Calculated properties

isolated slab with 6 metal-atom layers built from bulk ferroelectric Pca21 ZrO2 in the (001) orientation, polar axis: c, cell: 1x2 (53 Å²), adsorbates per cell: 2 each of OH⁻ (positive face) and H⁺ (negative face), dopants per cell: 1 Be on Zr sites (middle layers), O vacancies per cell: 1 / r2SCAN+rVV10 (remark: not checked against measurements; includes a rearrangement of a face) / Be incorporation energy per Be (wurtzite BeO in, monoclinic ZrO2 out) 1.611 eV per Be